First-principles data

1. MgZn2-type LuRe₂, geometry optimized at the r²SCAN level: hybrid DFT (HSE06) ρλ along the a axis at constant λ 15.6 ×10⁻¹⁶ Ω m², ρλ along the c axis at constant λ 10.9 ×10⁻¹⁶ Ω m², ρ·λ (constant-MFP model, with ρ taken as 3/Tr σ) 13.7 ×10⁻¹⁶ Ω m²
2. amorphous Ga-Zn-O with Ga:Zn = 1:2, O atom (bonded to 1 Ga and 2 Zn; 3.15 Å from the defect) at an O vacancy (charge 0; the missing O was bonded to 1 Ga and 2 Zn; nearest metals Zn at 1.4 Å, Ga at 1.5 Å, Zn at 2.2 Å, Ga at 3.2 Å and Ga at 3.5 Å): HSE06 on r2SCAN geometries (remark: such values missed their lab check; a learned potential made the glass) C_Q(¹⁷O) 5.45 MHz
3. amorphous In-Ga-Zn oxide (In:Ga:Zn = 10:1:1), In atom (with a share of the trapped electrons; neighbours O at 2.16, 2.19, 2.22, 2.25 and 2.43 Å; nearest metal In at 3.01 Å; 2.09 Å from the defect) at an O vacancy (charge 0; the missing O was bonded to 3 In; nearest metals In at 1.4 Å, In at 2.1 Å, In at 2.2 Å, In at 3.2 Å and In at 3.6 Å): HSE06 on r2SCAN geometries (remark: such values missed their lab check, which had only other elements; a learned potential made the glass) ¹¹⁵In C_Q 153 MHz, quadrupole asymmetry parameter η 0.85
4. gas-phase ion-pair formation e⁻ + c-C4F8O → C4F7O⁺ (SMILES F[C]1OC(F)(F)C(F)(F)C1(F)F) + F⁻ + e⁻, parent molecule: octafluorotetrahydrofuran: B2GP-PLYP-D3(BJ)//ωB97X-D3(BJ) (remark: not checked against measurements) thermodynamic threshold energy at 0 K 10.01 eV
5. Ru on Cu(111)-supported pseudomorphic bilayer Zn (one adatom): DFT-PBEsol (remark: the same calculation in r2SCAN+rVV10 missed its lab check on metal adatoms; the adatom is metastable, as it's lower once it enters or rearranges the surface; functionals disagree on its spin; the added element's arrangement is assumed) adatom adsorption energy, E_ads = E(slab+atom) − E(slab) − E(atom) -4.560 eV
6. gas-phase electron-impact dissociative ionization e + AgCl(PH₃) → Ag(PH₃)⁺ + Cl + 2e: r2SCAN-D4//ωB97X-D3(BJ) (remark: not checked against measurements) thermodynamic threshold energy at 0 K 10.34 eV
7. the gas-phase dissociative ionization e⁻ + ZrMeF → ZrMe⁺ + F + 2 e⁻: PBE0-D3(BJ)//ωB97X-D3(BJ) (remark: not checked against measurements; a ground state's spin is unsure) thermodynamic threshold energy at 0 K 12.79 eV
8. the aqueous cleavage of the Si-H bond of Si(GeH3)2F-H (a cluster model of SiGe) by HF2⁻, 3 further explicit waters, etchant at 1 mol/L, associative path: ωB97M-V/SMD//B3LYP-D4 (remark: this method missed its lab check; no saddle was found, so a constrained structure stands in for it) ΔEel(separated reactants → TS1, Si–F formation + H transfer) -23.2 kJ/mol
9. homogeneous gas-phase protolytic reaction between IrH(CO)₄ and N₂H₄ producing Ir(NH₂NH)(CO)₄ and H₂: ωB97X-D3(BJ) (remark: a species has a lower, rearranged form) entropy of reaction at 298 K and 1 bar -35.4 J/(mol K), vibrational zero-point term in ΔrH -21.8 kJ/mol
10. gas-phase oxidative-addition intermediate (reactants RhCl₃ + SiH₄, product RhH(SiH₃)Cl₃), singlet spin state, old bonds retained alongside the new: ωB97X-D3(BJ) scissile Si–H bond distance 1.58 Å, Mayer bond order of the Si–H bond broken in the reaction 0.65, d(Rh–Si) for the bond formed by the reaction 2.32 Å, Mayer bond index of the Rh-Si bond that the reaction creates 0.62, d(Rh–H) for the bond formed by the reaction 1.83 Å, Mayer bond index of the Rh-H bond that the reaction creates 0.28
11. ZrCp(NMe2)3 adsorbed on Si(111), with one CH3 on each top Si atom, intact molecule, surface coverage 0.87 nm^-2: r2SCAN+rVV10 (remark: not checked against measurements) adsorption energy E_ads (negative = exothermic) -0.58 eV
12. amorphous In-Ga-Zn-O (In:Ga:Zn = 2:1:3), In atom (bonded to 5 O; 2.97 Å from the defect) at an O vacancy (charge 0; the missing O was bonded to 1 In and 2 Zn; nearest metals In at 1.2 Å, Zn at 2.3 Å, Zn at 2.4 Å, In at 3.0 Å and Zn at 3.1 Å): DFT (r2SCAN) (remark: not checked against measurements; a learned potential made the glass; includes a lasting rearrangement of the glass; with the core hole its sign may differ) initial-state In 1s core-level binding energy shift relative to the In average in the defect-free film 0.23 eV, In 1s BE shift (initial state only, same atom, defective minus pristine) 0.14 eV
13. CH₃C(CH₂)OH adsorbed on the Ir(211) surface: detailed balance with unit sticking on RPBE//rev-vdW-DF2 (remark: the same calculation in rev-vdW-DF2 missed its lab check on binding energies) lg(k_des/s⁻¹) at T = 200 °C 7.8, lg(k_des/s⁻¹) at T = 300 °C 9.5, lg(k_des/s⁻¹) at T = 400 °C 10.7
14. the asymmetric 25° grain boundary (-2 2 0 5)/(-1 1 0 1) in hcp Ru: DFT (r2SCAN) Vxs/A 0.19 Å, shortest Ru-Ru contact 2.46 Å
15. one Ni atom on free-standing monolayer 1H-MoSe2 with O in place of one Se of the upper face, where it lands from above, in a periodic sheet of 81 atoms: HSE06+rVV10 on r2SCAN+rVV10 geometries HOMO energy relative to the vacuum level on the atom's side -5.48 eV, LUMO energy referenced to vacuum at the atom-bearing face -3.84 eV
16. gaseous Ti(SH)3, name: tris(sulfanyl)titanium: ωB97M-V//ωB97X-D3(BJ) Ti 3d component of the MO hosting the attached electron after geometry relaxation of the anion 89 %, weight of the relaxed anion's excess-electron orbital outside the span of the occupied free-atom shells 4 %, root-mean-square radius of the excess electron's orbital at the optimized anion geometry 1.2 Å
17. wurtzite GaN alloyed with Y at 33.3% of the cation sites, (0001) epitaxial film, biaxial strain of 0%, alloy modelled by one Ga₃₂Y₁₆N₄₈ SQS, spatially uniform P reversal passing through hexagonal BN-like layers: r2SCAN+rVV10 (remark: this method missed its lab check; real films switch at far lower fields) forward-switching intrinsic Ec, from the steepest gradient of the energy–polarization path 28.1 MV/cm, backward-switching intrinsic Ec, from the steepest gradient of the energy–polarization path 28.3 MV/cm
18. the aqueous equilibrium [In(C2H6O7P2)(OH)(H2O)3] ⇌ [In(C2H5O7P2)(OH)(H2O)3]⁻ + H⁺, ligand, in any protonation state: 1-hydroxyethane-1,1-diphosphonate: ωB97M-V/C-PCM//B3LYP-D4 with no outer waters and a literature proton hydration energy (remark: the same calculation in ωB97M-V/SMD missed its lab check) pK_a at 25 °C -0.4
19. reaction C6H6* → cyclo[CCHCHCHCHCH]* + H* on Mo/N-terminated β-Mo2N(001): rev-vdW-DF2 carbon-hydrogen distance in the activated complex (bond being broken) 1.72 Å, magnitude of the imaginary vibrational wavenumber at the saddle point, slab kept rigid 714 cm⁻¹, net Bader charge on the adsorbate in the activated complex -1.04 e, ΔZPE‡ (forward) -0.15 eV
20. gaseous CH2FCHF2, name: 1,1,2-trifluoroethane: ωB97M-V//ωB97X-D3(BJ) ionization energy (adiabatic) 11.36 eV
21. W [Im-3m, cubic], [1-10] step on the (110) surface, unreconstructed monolayer-high step modeled by a (7 7 -2) vicinal slab with 11.1 Å terraces, site-averaged over W having 10 neighbors within a radius of 3.28 Å: DFT-PBEsol outward relaxation perpendicular to the vicinal surface relative to the bulk-terminated position -0.08 Å, average relative bond-length change Δd/d_bulk -1.3 %, occupied d-band center relative to the Fermi level -2.44 eV
22. sub-stoichiometric tetragonal HfO₂ (P42/nmc) with 1.56% uncompensated vacancies on O sites, epitaxially constrained to the polar phase's +2% biaxially strained (111) plane, in its own most stable orientation, Hf₃₂O₆₃ cell: DFT (LDA) (remark: not checked against measurements; the tetragonal cell is distorted, and is tetragonal only on average) direction-averaged optical permittivity 5.30
23. Mo(110) (clean surface), H2 adsorbed on a full inhibitor layer of 1,3-dimethylimidazol-2-ylidene (bound by IMe → C5H7N2* + ½ H2; 2.6 per nm²), 1.54 nm² supercell: transition-state theory on r2SCAN+rVV10 (remark: this method missed its lab check on layers' densities and losses) Arrhenius desorption activation energy of the intact molecule at 250 °C 0.00 eV, base-10 logarithm of the Arrhenius A factor for non-dissociative desorption in s⁻¹ at 250 °C 12.8, log10(k_des/s⁻¹) for molecular desorption at 150 °C 12.7, log10(k_des/s⁻¹) for molecular desorption at 250 °C 12.7, log10(k_des/s⁻¹) for molecular desorption at 350 °C 12.7, log10(k_des/s⁻¹) for molecular desorption at 450 °C 12.7
24. L10 TiGa [P4/mmm], r2SCAN structure: r2SCAN+SOC ρλ along the a axis at constant λ 8.88 ×10⁻¹⁶ Ω m², ρλ along the c axis at constant λ 12.6 ×10⁻¹⁶ Ω m², ρ·λ (constant-MFP model, with ρ taken as 3/Tr σ) 9.84 ×10⁻¹⁶ Ω m²
25. α-cristobalite SiO₂(101) surface with 4.9 single silanol groups per nm², C atom (in C8H21HfN2O; bonded to 3 H and C; one of 4 alike) of the adsorbed product of the step O-Hf(NEt2)3* + H2O → O-Hf(NEt2)2(OH)* + HNEt2 (earlier: Hf(NEt2)4 binds at O-H and loses NEt2 as HNEt2), surface concentration Γ = 0.61 nm⁻²: HSE06 ΔSCF on r2SCAN+rVV10 geometries (remark: not checked against measurements; the product may have lower forms) core-level C 1s binding-energy shift (relative to C bonded to 3 H and C in gaseous Hf(NEt2)4) -0.03 eV
26. GaInO₄Zn [P2/m, monoclinic], Al–Sn complex (Al_{Ga}–Sn_{Ga}), host with row-type Ga–Zn order, defect in charge state q = +1: DFT (r2SCAN) O Bader charge (one atom, 0.9 Å from the defect center) -1.41 e, O Bader charge (one atom, 2.4 Å from the defect center) -1.44 e, O Bader charge (one atom, 2.5 Å from the defect center) -1.41 e, Bader charge of one O atom 2.6 Å from the defect center (lower value of the 2 types at that distance) -1.36 e, 2-atom average QTAIM charge for the higher-valued of 2 kinds of O site 2.6 Å from the defect centre -1.29 e, O Bader charge (one atom, 2.7 Å from the defect center) -1.30 e
27. lone titanium adatom on Ti(0001): transition-state theory on PBEsol (remark: the same calculation in r2SCAN+rVV10 missed its lab check on barriers; the program warned about an electronic state; only a scale, as the barrier is under 3 kT) rate constant k_hop(250 °C) per path, easiest direction 1.2e+11 s⁻¹, rate constant k_hop(400 °C) per path, easiest direction 2e+11 s⁻¹
28. gas-phase reaction SnCl3(OEt) → SnCl3 + OEt: ωB97M(2)//PBE0-D3(BJ) (remark: not checked against measurements) bond dissociation enthalpy (BDE) at 298 K 313.0 kJ/mol
29. N vacancy close to the Si(111)/Si₃N₄ interface, interface 2, depth 5.1 Å into a-Si₃N₄, 3 silicon neighbors: DFT (r2SCAN) (remark: one site in one model; shallow levels aren't counted) stable charge state throughout the Si band gap 1 e
30. hydroxylated alpha-phase Al₂O₃ (0001) with 15.3 × 10¹⁴ bridging OH groups per cm², surface Al atom (bonded to 5 O, and to O of the adsorbate; 0.9 Å below the adsorbate-free surface's top heavy atom) beside the adsorbed product of the step OH* + CF3COOH → O2CCF3* + H2O, surface concentration Γ = 0.73 nm⁻²: r2SCAN ΔSCF on r2SCAN+rVV10 geometries (remark: its lab check passed, but had no case like this; its calibration, in a metal, may not carry over; the product may have lower forms) Al 2p3/2 core ionization energy (relative to the vacuum level of the surface with no adsorbate, calibrated using one experimental peak) 77.78 eV
31. Al(CH3CH(CH2)CH3)3 adsorbed on Al-terminated θ-CuAl2(001) precovered with 2.7 CH3CH(CH2)CH3 per nm², surface cell area 1.83 nm²: rev-vdW-DF2 (remark: this method missed its lab check on clean surfaces; the layer rearranges into a higher form than its reference, and a lower one may exist; it may split as it lands; the search may have missed a lower arrangement of the layer) E_ads (negative if bound) -1.21 eV
32. Si nitride Si-N bond cleavage by OH⁻ (Si(OH)₃-NHSiH₃ cluster, aqueous phase), plus 3 explicit H2O, etchant conc. 1 M, proceeding associatively on a path other than the lowest found: r2SCAN-D4/SMD//B3LYP-D4 (remark: this method missed its lab check; ωB97M-V's Si-N barriers are far below those from measured etch rates) Δ‡G at 25 °C (greatest increase from the reactants or any preceding local minimum) 56.6 kJ/mol